Simulation summary

Sc6AsPS4 [C2/m]; DFT-r2SCAN (remark: without LO-TO splitting); highest optical phonon frequency at Γ 341 1/cm
AlBNAs [No. 160]; DFT-PBEsol; arithmetic mean of the Voigt and Reuss shear moduli 103.2 GPa; Young's modulus (Voigt–Reuss–Hill average) 252.6 GPa; elastic tensor component C11 337.3 GPa; elastic tensor component C12 72.85 GPa; elastic tensor component C13 51.50 GPa
ZnPb3O4 [No. 25]; r2SCAN+rVV10; average volume per atom 18.7 Å^3/atom
Tl2BaCd2O4 [No. 12]; DFT-r2SCAN (remark: without LO-TO splitting); highest optical phonon frequency at Γ 493 1/cm
Hf3ZrTi2Au3Cu3 [No. 35]; DFT-HSE06; E_f -0.33 eV atom⁻¹
Cd4SnTe5 [No. 139]; MACE-MPA-0 (machine-learned potential); E_f -0.31 eV atom⁻¹
WPd3 [Fmmm]; DFT-r2SCAN; average volume per atom 14.8 Å^3/atom
CaMg3SnN4 [No. 8]; DFT-HSE06; computed minimum direct energy gap 2.027 eV
Sn6STe5 [No. 164]; MACE-MPA-0 (machine-learned potential); arithmetic mean of the Voigt and Reuss shear moduli 20.33 GPa; Young's modulus (Voigt–Reuss–Hill average) 52.14 GPa; elastic tensor component C11 65.90 GPa; elastic tensor component C12 23.86 GPa; elastic tensor component C13 31.42 GPa; elastic tensor component C33 54.46 GPa
Hf2ZrSSe5 [No. 8], -2% biaxial strain in the (001) plane; DD-r2SCANH; computed band gap 1.00 eV
ZrPtS3Te [No. 156], -0.5% biaxial strain in the (0001) plane; DFT (LDA); average volume per atom 20.9 Å^3/atom
MgCaZn3O5 [No. 44]; DFT-HSE06; computed minimum direct energy gap 3.136 eV; harmonic mean of the directional hole effective masses 2.147 m_0
Fr2CaTe2 [No. 72]; DD-PBE0; computed minimum direct energy gap 3.630 eV
Co4Si [No. 87]; DFT-r2SCAN; total magnetic moment per atom 1.28 μ_B/atom
ordered SrGa0.5Al0.5 [No. 160]; HSE06+D3(BJ); E_f -0.32 eV atom⁻¹
CsRbK2Se2 [No. 99]; DFT (LDA); average volume per atom 34.7 Å^3/atom